{"compound": "NaAgCeCl6", "space_group": "P-31c", "method": "hybrid DFT (HSE06)", "calculated energy gap [eV]": 2.1}
{"compound": "PdAuSb", "space_group": "I4mm", "method": "DFT (r2SCAN)", "calculated energy gap [eV]": 0.0}
{"compound": "RaCr(PO4)2", "space_group": "C2/m", "method": "r2SCAN+U", "calculated energy gap [eV]": 0.1}
{"compound": "RbPmMgBr6", "space_group": "P-31c", "method": "r2SCAN+rVV10", "remark": "4f levels left out", "calculated energy gap [eV]": 4.7}